Calculated properties

Q: What does PBEsol give for alpha-Li3N (+1% biaxial strain in the (0001) plane)?
A: The electron effective mass m* is 0.31 mₑ.

Task: estimate the PET-OMat-S (machine-learned potential) result for GaBN2 in No. 156.
Answer: formation energy -0.5 eV per atom